Calculated properties

AlN, aluminum-site cadmium, charge +1, spin 1, about C1 symmetry, nucleus: Al with 4 N at 1.87 to 1.89 Å, 1.89 Å from the atom with the most spin, the higher in isotropic coupling's size of 2 such by DFT-HSE06 → quadrupole coupling eQVzz/h of ²⁷Al 4.36 MHz, field-gradient asymmetry η 0.72, net spin on the atom (in its Voronoi cell) -0.002 electrons, net s spin on the atom (in its PAW sphere) -0.003 electrons, net p spin on the atom (in its PAW sphere) -0.003 electrons, net d spin on the atom (in its PAW sphere) 0.005 electrons
α-Al₂O₃ (R3̄c, #167), defect pair of aluminum-site carbon and aluminum-site magnesium, charge +3, spin 3/2, about C1 symmetry, nucleus: Al with 6 O at 1.83 to 2.02 Å, 2.02 Å from the atom with the most spin by r2SCAN on HSE06 geometries (remark: the ground state is unsure) → quadrupole coupling eQVzz/h of ²⁷Al 6.44 MHz, net spin on the atom (in its Voronoi cell) -0.015 electrons